First-principles data

According to DFT-r2SCAN, In2Al3AsP4 in R3m has a bulk modulus B0 of 78 GPa.
According to PET-OMAD-S (machine-learned potential), ordered Mg0.25Hg0.75Se in #160 has a bulk modulus B0 of 48 GPa.